First-principles data

At the r²SCAN level, CuMo3O10·H2O [Pnma] shows a hole effective mass along the a axis of 1.3 m_0 and a hole mass along the b-axis of 2.8 m_0.

At the r²SCAN+U level, the nickel manganese oxide Ni2Mn3O8 [C2/m] shows a hole mass along the b-axis of 1.4 m_0, a hole effective mass along a direction 7° from [101] of 1.6 m_0 and a hole effective mass along a direction 28° from [10−1] of 5.2 m_0.

At the r²SCAN level, the barium palladium oxide Ba4Pd3O9 [P1] shows a hole band mass in a direction inclined at 2° to [100] of 4.0 m_0 and a hole effective mass along a direction 3° from [01−1] of 30 m_0.

According to r²SCAN+rVV10, the thallium yttrium scandium sulfide Tl3Y2ScS6 [C2/m] has a hole effective mass perpendicular to the ab plane of 0.19 m_0, a hole effective mass along the a axis of 0.63 m_0 and a hole mass along the b-axis of 0.64 m_0.

According to r²SCAN, the thallium gallium fluoride TlGaF4 [C2/c] has a mh* (4° from c) of 3.4 m_0, a hole mass along the b-axis of 5.2 m_0 and an effective mass of holes at 4° to the bc-plane normal of 20 m_0.

According to r²SCAN+rVV10, BaSrBiAt [R3m] has a hole effective mass in the ab plane of 1.5 m_0 and a hole effective mass along the c axis of 2.0 m_0.

At the r²SCAN level, the sodium bismuth copper fluoride NaBiCu2F8 [I422] shows a hole effective mass in the ab plane of 29 m_0.

According to r²SCAN+rVV10, KBiS2 [R-3m] has a hole effective mass in the ab plane of 1.2 m_0 and a hole effective mass along the c axis of 16 m_0.